Calculated properties

| Crystal | Symmetry | System | Theory | Remark | Result |
|---|---|---|---|---|---|
| Li2ScBiS4 | C2/m | (010) surface, 5.7 Å film | SCAN | doubtful: it includes the strain energy of another functional's geometry | γ_surf 0.9 J m⁻² |
| sodium manganese(III) oxide | P-1 | neutral Va_{Mn} center, 24-atom cell | PBE | - | net μ_spin per cell 5 μ_B; maximum local spin moment 3.679 μ_B |